transition-state theory on HSE06-D3(BJ)//r2SCAN+rVV10 run on amorphous HfO2 with 6.7 OH per 100 Å² of surface, reaction O-H* + HfCpCl3 → O-HfCl3* + CpH (HfCpCl3 = trichloro(cyclopentadienyl)hafnium) at a full inhibitor layer of (dimethylamino)trimethylsilane (bound by SiMe3(NMe2) + H* → SiC3H9* + C2H7N; 2.5 per nm²), less one molecule per cell,, surface cell area 1.19 nm², p = 10 Pa (remark: not checked against measurements; one patch of a glass that a learned potential made; with estimated vibrations) finished: log10 of the rate constant from the adsorbed state in s⁻¹ at 250 °C = 1.3
transition-state theory on optB88-vdW//r2SCAN+rVV10 run on amorphous Ta2O5 with 4.7 OH per nm², reaction [C4H9S]* + HfCl4 → Cl* + [C4H9S]HfCl3* at a full inhibitor layer of butanethiol (bound by BuSH + OH* → C4H9S* + H2O; 3.1 per nm²), less one molecule per cell,, 1.27 nm² cell, gas at 10 Pa (remark: not checked against measurements; an unconfirmed saddle; one patch of a glass that a learned potential made; the slab has a lower form; with estimated vibrations) finished: log10 of the rate constant from the adsorbed state in s⁻¹ at 250 °C = 5.9
transition-state theory on HSE06-D3(BJ)//r2SCAN+rVV10 run on a-Si3N4 with 4.3 NH2/nm² and 4.3 NH/nm², reaction N-H* + Ru(EtCp)(dmpd) → N-Ru(dmpd)* + EtCpH (Ru(EtCp)(dmpd) = (2,4-dimethylpentadienyl)(ethylcyclopentadienyl)ruthenium) at a full inhibitor layer of acetylacetone (enol) (bound by Hacac + NH2* → C5H7O2* + NH3; 3.4 per nm²), less one molecule per cell,, surface cell area 1.16 nm², p = 10 Pa (remark: not checked against measurements; a spectator ligand has slipped on or left its metal; crowded by its periodic images; its edge-sharing tetrahedra may be unusually reactive; one patch of a glass that a learned potential made; the slab has a lower form; with estimated vibrations) finished: log10 of the rate constant from the adsorbed state in s⁻¹ at 250 °C = -22.7
transition-state theory on HSE06-D3(BJ)//r2SCAN+rVV10 run on Si(110), with one H on each top Si atom, reaction Si-H* + SiHCl3 → Si-SiCl3* + H2, 1.25 nm² cell, gas at 10 Pa (remark: r2SCAN+rVV10 missed its lab check on sticking probabilities; with estimated vibrations) finished: log10 of the rate constant from the adsorbed state in s⁻¹ at 250 °C = -11.7
transition-state theory on optB88-vdW//r2SCAN+rVV10 run on clean Ru(0001), reaction Ru(chd)(CO)3 → Ru(chd)(CO)2* + CO* (Ru(chd)(CO)3 = tricarbonyl(1,3-cyclohexadiene)ruthenium) at a full inhibitor layer of acetic acid (bound by AcOH → C2H3O2* + ½ H2; 7.6 per nm²), less one molecule per cell,, surface cell area 1.57 nm², p = 10 Pa (remark: not checked against measurements; from a constrained structure, not a true saddle; the inhibitors move aside, over an unknown barrier; with estimated vibrations) finished: log10 of the rate constant from the adsorbed state in s⁻¹ at 250 °C = -19.9
transition-state theory on optB88-vdW//r2SCAN+rVV10 run on clean Mo(110), reaction Ru(dmbd)(CO)3 → Ru(dmbd)(CO)2* + CO* (Ru(dmbd)(CO)3 = tricarbonyl(2,3-dimethylbutadiene)ruthenium), surface cell area 1.12 nm², p = 10 Pa (remark: r2SCAN+rVV10 missed its lab check on sticking probabilities; a lower path may exist) finished: log10 of the rate constant from the adsorbed state in s⁻¹ at 250 °C = 9.2
transition-state theory on optB88-vdW//r2SCAN+rVV10 run on Cu2O(100) with 5.6 bridging OH per nm² (a model of copper's native oxide), reaction AlMe3 → C3H8Al* + H* (by C-H scission; AlMe3 = trimethylaluminium), 1.43 nm² cell, gas at 10 Pa (remark: r2SCAN+rVV10 missed its lab check on sticking probabilities; a lower path may exist; with estimated vibrations) finished: log10 of the rate constant from the adsorbed state in s⁻¹ at 250 °C = -0.7
transition-state theory on optB88-vdW//r2SCAN+rVV10 run on amorphous TiO2 with 4.1 OH per 100 Å² of surface, reaction O-[C4H12NSi]* + MoO2Cl2 → O-MoOCl2(O[C4H12NSi])* at a full inhibitor layer of bis(dimethylamino)dimethylsilane (bound by SiMe2(NMe2)2 + H* → SiC4H12N* + C2H7N; 2.0 per nm²), surface cell area 1.46 nm², p = 10 Pa (remark: not checked against measurements; one patch of a glass that a learned potential made; with estimated vibrations) finished: log10 of the rate constant from the adsorbed state in s⁻¹ at 400 °C = 4.2
transition-state theory on rev-vdW-DF2//r2SCAN+rVV10 run on amorphous SiO2 with 4.1 OH per 100 Å² of surface, reaction O-[C4H12NSi]* + Ru(EtCp)(NC4H4) → O-Ru(NC4H4)* + [C4H12NSi]EtCp (Ru(EtCp)(NC4H4) = (ethylcyclopentadienyl)(pyrrolyl)ruthenium) at a full inhibitor layer of bis(dimethylamino)dimethylsilane (bound by SiMe2(NMe2)2 + H* → SiC4H12N* + C2H7N; 2.1 per nm²), less one molecule per cell,, surface cell area 1.45 nm², p = 10 Pa (remark: not checked against measurements; from a constrained structure, not a true saddle; one patch of a glass that a learned potential made; the reference layer relaxed to a lower form; the slab has a lower form; with estimated vibrations) finished: log10 of the rate constant from the adsorbed state in s⁻¹ at 250 °C = -35.1
transition-state theory on optB88-vdW//r2SCAN+rVV10 run on clean (100) surface of TiN, reaction RuCp2 → C10H9Ru* + H* (by C-H scission, with the H going to the surface's N; RuCp2 = bis(cyclopentadienyl)ruthenium), surface cell area 1.16 nm², p = 10 Pa (remark: r2SCAN+rVV10 missed its lab check on sticking probabilities; with estimated vibrations) finished: log10 of the rate constant from the adsorbed state in s⁻¹ at 250 °C = 3.7
transition-state theory on optB88-vdW//r2SCAN+rVV10 run on clean Cu(111), reaction [C4H9S]* + RuCp2 → C5H5* + [C4H9S]Ru(C5H5) (RuCp2 = bis(cyclopentadienyl)ruthenium) at a full inhibitor layer of butanethiol (bound by BuSH → C4H9S* + ½ H2; 6.1 per nm²), less one molecule per cell,, surface cell area 1.48 nm², p = 10 Pa (remark: not checked against measurements; from a constrained structure, not a true saddle; the products lie above the transition state; the top may be a constrained point on the way into the layer; with estimated vibrations) finished: log10 of the rate constant from the adsorbed state in s⁻¹ at 250 °C = -9.8
transition-state theory on rev-vdW-DF2//r2SCAN+rVV10 run on amorphous Al2O3 with 7.2 OH per 100 Å² of surface, reaction MoOF4 → MoOF3* + F* at a full inhibitor layer of acetylacetone (enol) (bound by Hacac + OH* → C5H7O2* + H2O; 3.6 per nm²), less one molecule per cell,, surface cell area 1.11 nm², p = 10 Pa (remark: not checked against measurements; from a constrained structure, not a true saddle; one patch of a glass that a learned potential made; the slab has a lower form; the true top may be higher; with estimated vibrations) finished: log10 of the rate constant from the adsorbed state in s⁻¹ at 400 °C = 11.0
transition-state theory on optB88-vdW//r2SCAN+rVV10 run on bare W(110), reaction [C5H4N]* + Hf(NMe2)4 → NMe2* + [C5H4N]Hf(NMe2)3* (Hf(NMe2)4 = tetrakis(dimethylamido)hafnium) at a full inhibitor layer of pyridine (bound by pyridine → C5H4N* + ½ H2; 4.7 per nm²), 1.48 nm² cell, gas at 10 Pa (remark: not checked against measurements; from a constrained structure, not a true saddle; with estimated vibrations) finished: log10 of the rate constant from the adsorbed state in s⁻¹ at 250 °C = -37.1
transition-state theory on HSE06-D3(BJ)//r2SCAN+rVV10 run on amorphous MoO3 with 4.1 OH per nm² (a model of molybdenum's native oxide), reaction O-H* + RuO4 → O* and (RuO4·H)*, 1.46 nm² cell, gas at 10 Pa (remark: r2SCAN+rVV10 missed its lab check on sticking probabilities; a lower path may exist; one patch of a glass that a learned potential made; with estimated vibrations) finished: log10 of the rate constant from the adsorbed state in s⁻¹ at 250 °C = 2.7
transition-state theory on optB88-vdW//r2SCAN+rVV10 run on a-WO3 surface (4.1 OH nm⁻²) representing the native oxide of tungsten, reaction O-[C3H9Si]* + HfCl4 → O-HfCl3* + [C3H9Si]Cl at a full inhibitor layer of (dimethylamino)trimethylsilane (bound by SiMe3(NMe2) + H* → SiC3H9* + C2H7N; 2.7 per nm²), less one molecule per cell,, surface cell area 1.46 nm², p = 10 Pa (remark: not checked against measurements; one patch of a glass that a learned potential made; with estimated vibrations) finished: log10 of the rate constant from the adsorbed state in s⁻¹ at 250 °C = -6.3
transition-state theory on rev-vdW-DF2//r2SCAN+rVV10 run on clean Co(0001), reaction [C4H7O]* + Ru(EtCp)2 → EtCp* + [C4H7O]Ru(EtCp)* (Ru(EtCp)2 = bis(ethylcyclopentadienyl)ruthenium) at a full inhibitor layer of butanal (bound by butanal → C4H7O* + ½ H2; 6.1 per nm²), surface cell area 1.47 nm², p = 10 Pa (remark: not checked against measurements; a structure isn't fully relaxed; a surface atom is drawn up, over an unknown barrier; from a constrained structure, not a true saddle; with estimated vibrations) finished: log10 of the rate constant from the adsorbed state in s⁻¹ at 250 °C = -71.6